Simulation summary

crystal; space group; system; lab value; theory; result
aluminum monosulfide (AlS); P63/mmc; -; -; HSE06+BSE; "lowest direct exciton binding energy 0.404 eV; first bright exciton energy E_X 2.829 eV; RI at 589 nm (incl. excitons) 2.777"
AgS2TaO7; Cmcm; -; -; G0W0+BSE; "lowest direct exciton binding energy 0.802 eV; reflectance R at λ = 589 nm 11.00 %; refractive index n (λ = 589 nm) 1.993"
Sn2SeSO10; C2; at p = 3 GPa; -; HSE06+BSE; "lowest direct exciton binding energy 0.908 eV; RI at 589 nm (incl. excitons) 1.823"
C6H8N2; P21/c; at p = 6 GPa; -; G0W0+BSE; "lowest direct exciton binding energy 1.762 eV; RI at 589 nm (incl. excitons) 1.879"
germanium tetrachloride (GeCl4); I-42m; at p = 6 GPa; -; HSE06+BSE; "lowest direct exciton binding energy 1.394 eV; first bright exciton energy E_X 4.417 eV; RI at 589 nm (incl. excitons) 1.937"
SiH4; C2/c; at 2 GPa; -; HSE06+BSE; "lowest direct exciton binding energy 1.015 eV; first bright exciton energy E_X 6.311 eV; onset of the high-absorption region (α ≥ 10/μm) 6.136 eV; reflectance R at λ = 589 nm 9.317 %; refractive index n (λ = 589 nm) 1.879"
Sc2Si4O11; P-1; at 6 GPa; -; G0W0+BSE; "lowest direct exciton binding energy 1.468 eV; first bright exciton energy E_X 6.335 eV; RI at 589 nm (incl. excitons) 1.651"
CO2; R-3m; at 0.5 GPa; CO2 (solid, Pa-3) at ambient pressure: refractive index 1.41 (at 589 nm); HSE06+BSE; "lowest direct exciton binding energy 5.091 eV; first bright exciton energy E_X 7.905 eV; onset of the high-absorption region (α ≥ 10/μm) 7.680 eV; reflectance R at λ = 589 nm 4.420 %; refractive index n (λ = 589 nm) 1.532"
AsFCl2; Cm; -; -; HSE06+BSE; "lowest direct exciton binding energy 1.018 eV; first bright exciton energy E_X 3.753 eV; RI at 589 nm (incl. excitons) 1.994"
calcium hafnate (CaHfO3); R-3; -; -; HSE06+BSE; "lowest direct exciton binding energy 0.845 eV; first bright exciton energy E_X 5.999 eV; RI at 589 nm (incl. excitons) 2.014"
barium tin oxide (BaSnO2); Pmmn; -; -; HSE06+BSE; "lowest direct exciton binding energy 0.851 eV; first bright exciton energy E_X 1.308 eV; onset of the high-absorption region (α ≥ 10/μm) 1.231 eV"
xenon difluoride (XeF2); I4/mmm; at p = 4 GPa; -; HSE06+BSE; "lowest direct exciton binding energy 2.255 eV; first bright exciton energy E_X 3.429 eV"
SrSnTi2O6; R3; at 4 GPa; -; HSE06+BSE; "lowest direct exciton binding energy 0.455 eV; first bright exciton energy E_X 2.735 eV; RI at 589 nm (incl. excitons) 2.553"
HgTlN3O6; R3; -; -; HSE06+BSE; lowest direct exciton binding energy 1.639 eV
SnH2F2; C2/c; -; -; G0W0+BSE; "lowest direct exciton binding energy 0.890 eV; first bright exciton energy E_X 7.604 eV; RI at 589 nm (incl. excitons) 1.699"
C2H3AuClN; P21/m; -; -; G0W0+BSE; "lowest direct exciton binding energy 1.213 eV; first bright exciton energy E_X 4.687 eV; RI at 589 nm (incl. excitons) 1.882"